DFT results

crystal & symmetry & system & theory & remark & result \\
\hline
CH$_2$C(a) → CH$_2$(a) + C(a), NiAl(100), Al termination & - & - & r²SCAN+rVV10//rev-vdW-DF2 & not checked against measurements & reaction energy for separately adsorbed reactants and products -0.91 eV \\
electron-impact appearance of THF⁺ from gaseous W(CO)$_5$(thf), with neutral W(CO)$_5$ and 2 e⁻ as co-products & - & thf: tetrahydrofuran & ωB97M-V//ωB97X-D3(BJ) & not checked against measurements & thermochemical threshold at 0 K 10.49 eV \\
H-covered Ge(110) with one adatom bound to each topmost Ge & - & etch step (*Ge)(*GeH)2GeH + HBr(g) → (*GeH)2GeHBr + *GeH (HBr breaking the Ge-Ge back bond), simulation box with 1.36 nm² in-plane area & HSE06-D3(BJ)//r²SCAN+rVV10 & not checked against measurements & reactant adsorption energy (negative if bound) -0.21 eV; ΔE$_{rxn}$ from isolated reactants to product -0.22 eV \\
Ru substituting for one Ti atom at a depth of 3.1 Å in Si/Ti-terminated TiSi(210) & - & setting with a > c > b & r²SCAN+rVV10 on rescaled rev-vdW-DF2 geometries & the same calculation in rev-vdW-DF2 missed its lab check on pure metals & Ru_Ti defect formation energy with chemical potentials from solid Ru and solid Ti 1.38 eV; seg. energy (ref. like site at depth 5.1 Å, negative favors this site) -0.04 eV \\
GaAl$_3$P$_4$ & P$\bar{4}$3m & $\mathrm{Ce_{Ga}}$ center, chemically ordered alloy, elemental reservoirs (Δμ$_i$ = 0 for all species) & r²SCAN with HSE06 band edges & not converged with the cell's size; not checked against measurements & formation energy (E$_F$ = E$_g$/2) 0.22 eV; defect charge state q (E$_F$ at midgap) 0.00 e \\
wurtzite AlN & - & nearest-neighbor $\mathrm{v_{N}}$–$\mathrm{Si_{Al}}$ pair, charge +1, spin 1/2, about Cs symmetry, nucleus: Si with 3 N at 1.79 to 1.80 Å, part of the defect and with the most spin & PBEsol on HSE06 geometries & - & Voronoi atomic spin population ρ 0.317 electrons \\
Ru monomer at a close-packed step on V(110) & - & - & transition-state theory on PBEsol & the same calculation in r2SCAN+rVV10 missed its lab check on barriers; the prefactor is assumed, and may be tenfold off & per-path rate constant for interlayer exchange down the step at 25 °C 2.3e+07 s⁻¹; per-path rate constant for interlayer exchange down the step at 100 °C 2.2e+08 s⁻¹; per-path rate constant for interlayer exchange down the step at 250 °C 2.9e+09 s⁻¹; per-path rate constant for interlayer exchange down the step at 400 °C 1.2e+10 s⁻¹ \\
diffusion of the Co vacancy along the coincidence interface of B20 CoSi(001) with two sheets of graphene & - & 4:15 surface unit cell match, twist angle 15°, graphene strain 0.8% and -3% & r²SCAN+rVV10 & the same calculation in r2SCAN missed its lab check; an idealized interface; the host has moments that may be an artifact; not relaxed in its magnetic state; r2SCAN probably overstates its magnetism; the interface was relaxed in a higher electronic state & migration barrier along [100] 1.88 eV \\